Calculated properties

We ran DFT-PBEsol on Li7PbSi2 in Cmmm, orthorhombic and found that its E_f is -0.27 eV atom⁻¹.
When brucite Mg(OH)2 in P-3m1 is calculated with r2SCAN+rVV10, the E_f is -1.92 eV atom⁻¹. In the lab, it shows a formation enthalpy of -924.2 kJ/mol (298 K, crystalline).